DFT results

Q: What does LDA give for Co6PdFe in Pmm2?
A: The near-Fermi-level density of states (DOS, window half-width ≈ 0.2 eV) is 0.951 states/eV per atom, the spin polarization near the Fermi level is -62.08 % and the largest on-site spin moment is 2.625 μB.

Task: estimate the r2SCAN result for V2Nb2CN in P3m1.
Answer: ΔEf -0.76 eV atom⁻¹

Task: estimate the PBEsol result for Ir8Ni in I4/mmm (-1% biaxial strain in the (110) plane).
Answer: optical reflectance for 589 nm light 76.51 %, refractive index at a wavelength of 589 nm 2.898, k (589 nm) 5.843, refractive index at a wavelength of 193 nm 0.940 and k (193 nm) 2.015

Task: estimate the HSE06 result for purple plague (AuAl2) ([110] axis strained uniaxially by -1%).
Answer: near-Fermi-level density of states (DOS, window half-width ≈ 0.2 eV) 0.259 states/eV per atom and average Fermi velocity 12.75 10⁵ m/s

Task: estimate the BLYP+U result for Mg2Cr2O7 in C2/m (moments aligned ↑↑↓).
Answer: magnetization M 0.06 μB/atom

Task: estimate the r2SCAN result for Ag2CuAl4 in R3m (-3% equibiaxial strain in (0001)) (remark: doubtful).
Answer: E_strained − E_unstrained 17.21 meV per atom

Task: estimate the PET-OMat-S (machine-learned potential) result for Mn5Si2 in C2/m.
Answer: K0 188 GPa

Q: What does LDA give for SnSi5 in P-3m1?
A: The volume is 21.3 Å³/atom.

Q: What does r2SCAN give for Zr2Ir3CuSi4 in P-4m2 (+2% equibiaxial strain in (001))?
A: The strain perpendicular to the (001) plane is -2.928 %.

Task: estimate the PET-OMat-S (machine-learned potential) result for MgPd4Ag4 in I4/mmm.
Answer: single-crystal elastic constant C44 55.33 GPa, isotropic Poisson ratio (VRH) 0.336, longitudinal sound velocity vl (polycrystalline) 4.141 km s⁻¹, transverse sound velocity vt of the polycrystalline aggregate 2.058 km s⁻¹ and elastic Debye temperature θD 270.2 K

Task: estimate the PBEsol result for CsHBr2 in I4/mcm.
Answer: ΔEf -1.20 eV atom⁻¹

Task: estimate the HSE06 result for La6HfSc2 in C2/m (C2/m configuration, 67% heteroatomic pairs).
Answer: computed VBM–CBM gap 0.00 eV

Task: estimate the PBEsol result for Ni5Co2SiGe3 in P3m1.
Answer: ΔEf -0.32 eV atom⁻¹

Task: estimate the LAK result for BaPbTiNbO6 in I4/mmm (external pressure of 4.5 GPa).
Answer: computed VBM–CBM gap 0.00 eV

Task: estimate the r2SCAN result for CdAs2 in I4122 (+1.6% biaxial strain in the (100) plane, other dimensions held).
Answer: computed minimum vertical band gap 1.106 eV

Q: What does r2SCAN give for 21R-silicon carbide in R3m (external pressure of 8 GPa)?
A: The average electron effective mass is 0.48 m₀.
Experiment gives SiC (phase not stated) at ambient pressure an electron mass of 0.6 m_e (mean value).